First-principles data

crystal  symmetry  system  method  remark  result
VCrMo2C2N2  P-3m1  -  optPBE-vdW  -  density of states within about 0.4 eV of the Fermi level 0.430 states/eV per atom
Sb3Ga3N5As  P3m1  -  MS2  -  density of states within about 0.4 eV of the Fermi level 0.213 states/eV per atom
Cd3Zn3SeTe5  P2/m  -  PBEsol+D3(BJ)  -  density of states within about 0.4 eV of the Fermi level 0.357 states/eV per atom
MnCd2Bi3S6  C2/m  -  AM05  not the ground state  density of states within about 0.4 eV of the Fermi level 0.457 states/eV per atom; spin polarisation near the Fermi level 0.41 %; largest spin moment on one atom 2.768 μB
IrAlO4  Pmmm  Pmmm order with 50% unlike pairs  r²SCAN  doubtful  density of states within about 0.4 eV of the Fermi level 0.305 states/eV per atom; largest spin moment on one atom 0.502 μB; energy relative to the I41md order 56.65 meV/atom
VPt4  C2/m  on the lattice of VAu4  LDA  -  density of states within about 0.4 eV of the Fermi level 1.282 states/eV per atom
La4IrO7  C2/m  at 2 GPa  MS-B86bl  -  density of states within about 0.4 eV of the Fermi level 0.229 states/eV per atom
Nb3SnS5Se3  P3m1  at 0.5 GPa  GFN1-xTB (tight binding)  doubtful: it relaxed to a cell whose proportions differ from the given one's by over 8%  density of states within about 0.4 eV of the Fermi level 0.876 states/eV per atom
Al2B4SbAs5  Cm  -  HSE  -  density of states within about 0.4 eV of the Fermi level 0.073 states/eV per atom
Sc6As4TeS  C2/m  +1% uniaxial strain along [001]  HSE  -  density of states within about 0.4 eV of the Fermi level 0.285 states/eV per atom
neptunium trihydride (NpH3)  P-3m1  +3.6% biaxial strain in the (0001) plane  HSE  -  density of states within about 0.4 eV of the Fermi level 0.259 states/eV per atom
ZrRuSi  Pnma  -2.4% uniaxial strain along [001]  r²SCAN  -  density of states within about 0.4 eV of the Fermi level 0.418 states/eV per atom; energy relative to the unstrained cell 3.572 meV/atom; uniaxial stress, positive in tension -2.976 GPa
VAgCd2  P4/mmm  -  GGA-PBEsol  -  density of states within about 0.4 eV of the Fermi level 0.621 states/eV per atom; largest spin moment on one atom 2.517 μB
Sn2WMoSe8  P3m1  -  LDA  -  density of states within about 0.4 eV of the Fermi level 0.259 states/eV per atom
Sb2AsTe  C2/m  -  mTASK  -  density of states within about 0.4 eV of the Fermi level 0.476 states/eV per atom
ordered ZrSe1.2Te0.8  P-3m1  +1% biaxial strain in the (0001) plane  HSE12s+SOC  -  density of states within about 0.4 eV of the Fermi level 0.195 states/eV per atom